Calculated properties

AuLa$_{2}$Si in Pmmm, orthorhombic by HSE06 → B$_{0}$ 65 GPa
CaF$_{6}$LuNa in P3, trigonal by PBEsol → B$_{0}$ 88 GPa
HfNi$_{2}$Si$_{2}$ in I4/mmm, tetragonal by PBEsol → B$_{0}$ 190 GPa
CNNbV in I4$_{1}$md, tetragonal by PBEsol → B$_{0}$ 310 GPa
B$_{2}$CuLaRu in I$\bar{4}$m2, tetragonal by HSE06 → B$_{0}$ 132 GPa
BiIrTi in F$\bar{4}$3m, cubic by PET-OMAD-S (machine-learned potential) → B$_{0}$ 125 GPa
InSc$_{2}$Zn in P4/mmm, tetragonal by PBEsol → B$_{0}$ 79 GPa
Ni$_{2}$W$_{3}$ in C2/m, monoclinic by PBEsol → B$_{0}$ 291 GPa
Be$_{2}$CdO$_{4}$Zn in P3m1, trigonal by GAM → B$_{0}$ 124 GPa
Ga$_{2}$Pt$_{2}$ScSr in P$\bar{3}$m1, trigonal by PET-MAD-S 1.6 (machine-learned potential) → B$_{0}$ 81 GPa
LaMg$_{6}$Sc in P4/mmm, tetragonal by PET-OMat-S (machine-learned potential) → B$_{0}$ 37 GPa
CdPbTe$_{2}$ in R$\bar{3}$m, rhombohedral by LDA → B$_{0}$ 55 GPa